PBEsol gives a neutral Zn vacancy (site 1 of 6) in Zn2SSe (space group Cm) (36-atom cell, from the pure elements) a formation energy of 3.22 eV.
AM05 gives HfZr2NbTi4Si8 (space group Pmm2, No. 25) a density of states within about 0.4 eV of the Fermi level of 0.579 states/eV per atom.
PBEsol predicts that CaMgGe4O10 (space group P1, No. 1) has a calculated band gap of 2.59 eV.
MACE-MPA-0+D3(BJ) (machine-learned potential) gives MgZnCl4 (space group C2/m, No. 12) a bulk modulus of 31 GPa.
rev-vdW-DF2 gives the (001) surface of B11 TiCu (11.7 Å thick) a work function of 3.84 eV.
As measured, the (0001) surface of Ru (P63/mmc) has a work function of 5.52 eV (single crystal, (0001) face, photoemission). r2SCAN+rVV10 gives the (0001) surface of Ru (12.9 Å thick) a work function of 5.15 eV.
r2SCAN+D4 gives the (101) surface of body-centered tetragonal C (H-capped slab of thickness 8.6 Å) an ionization energy of 3.09 eV.
PET-OMat-S+D3(BJ) (machine-learned potential) predicts that the (11-20) surface of CuPt-ordered InGaAs2 (space group R3m) (8.3 Å film) has a surface energy of 0.67 J/m2.
PBEsol gives Al(Sn) (site 6 of 7) in Sn7Si5 (space group P3m1, No. 156) (dopant: Al, 14.3%) a density of states within about 0.4 eV of the Fermi level of 0.221 states/eV per atom.
revPBE gives quaternary Heusler MnCoNiSn (space group F-43m) a density of states within about 0.4 eV of the Fermi level of 0.665 states/eV per atom, a spin polarisation near the Fermi level of -31.15 % and a largest spin moment on one atom of 3.632 μB.
SevenNet-0 (machine-learned potential) gives a neutral Nb vacancy in TiNbCo4 (space group F-43m) (24-atom cell, from the pure elements) a formation energy of 1.95 eV.
LDA predicts that Sn(As) (site 4 of 4) in InAl3As4 (space group R3m, No. 160) (dopant: Sn, 6.25%) (remark: doubtful: the moment doesn't fit the electron count, so bands are partly filled on this k-mesh) has a net spin moment of the cell of 0.555 μB and a largest spin moment on one atom of 0.206 μB.
When bulk Sb2S3 (Pnma) is measured, the band gap is 1.62 eV. HSE06@PBE predicts that a freestanding sheet of Sb2S3 (space group C2/m, No. 12) (number of layers: 2) has a calculated band gap of 1.67 eV.
LDA gives the (100) surface of VNbSe4 (space group Cmmm, No. 65) (13.0 Å thick) (remark: doubtful) a work function of 5.04 eV.
PBEsol gives the (10-11) surface of ilmenite ZnSnO3 (8.8 Å thick) (remark: doubtful: it includes the strain energy of another functional's geometry) a surface energy of 1.68 J/m2.
RPBE gives Pt3Si2 (space group Cmcm) (remark: doubtful: it includes the strain energy of another functional's geometry) a formation energy of -0.60 eV/atom.